Task: estimate the r2SCAN result for BaYCuS3 (space group Cmcm).
Answer: shallow-donor binding energy in the hydrogenic effective-mass approximation 58.2 meV, effective Bohr radius of a hydrogenic donor 8.9 angstrom and static relative permittivity ε_r screening a point charge 14.1

Q: What does r2SCANh give for tetragonal PdSr15Ge16O48 (space group I4/mmm, tetragonal) (NSP calculation)?
A: The density ρ is 6.40 g/cm^3.

Task: estimate the r2SCAN result for Sr23GeNb4O32 (space group Cm).
Answer: total magnetic moment per atom 0.00 Bohr magnetons per atom

Task: estimate the HSE06 result for rhombohedral Al2Ca3O6 (space group R3, rhombohedral).
Answer: E_form -3.06 eV per atom
Measurements on Al2Ca3O6 (Pa-3) find a formation enthalpy of -3600 kJ/mol (298 K).